Computed values

Crystal, Case, Functional, Remark, Harmonic wavenumber [cm-1]
(101) surface of α-cristobalite SiO₂ with 4.9 Q³ silanols/nm², "band of the bend of OH bonded to Si (mixed with the Si-O stretch of OH bonded to Si; motion of the slab's own bonds; one mode per cell) at the reacting site before the step O-H* + Hf(MeCp)2Me(OMe) → O-Hf(MeCp)2(OMe)* + CH4, in-plane cell area of 1.6 nm²", DFT (PBEsol), such values missed their lab check in r2SCAN+rVV10, 991